Calculated properties

Crystal; Symmetry; Method; Mean electron effective mass [m_e]; measured
trigonal CsFeAlH6; P312, No. 149; r2SCAN; 1.10; -
orthorhombic Rb2LiTlTe2; Ibam, No. 72; r2SCAN+rVV10; 1.20; -
Ba8CoNb6O24; P-3m1; r2SCAN+U; 1.70; -
KCaBiF6; P-6; r2SCAN; 1.70; -
WO3; P-421m; r2SCAN; 1.20; WO3 (P21/c): electron mass 0.9 m_e (298 K, approximate value)
monoclinic Rb2Pb3O6; C2/m, No. 12; r2SCAN; 2.80; -
Mg2VO4; I41/amd; r2SCAN+U; 6.20; -
monoclinic Ca2(SO4)2·H2O; C2, No. 5; r2SCAN; 0.59; -
triclinic C8H18Cl3O5Pr; P-1, No. 2; r2SCAN+rVV10; 38.00; -
rhombohedral CdAl4As4Se; R3m, No. 160; r2SCAN; 0.37; -
rhombohedral RbZn4Sb3O12; R3, No. 146; r2SCAN; 0.29; -
cubic FrPaTe3; Pm-3m, No. 221; r2SCAN+rVV10; 7.80; -
Ag2HPO4; P3112; r2SCAN; 0.56; -
triclinic C14H13BrN2PdS; P-1, No. 2; r2SCAN+rVV10; 12.00; -
Mg14TiVO16; Pmmm; r2SCAN+U; 0.38; -
trigonal Ca3Co2H12; P-3m1, No. 164; r2SCAN; 1.10; -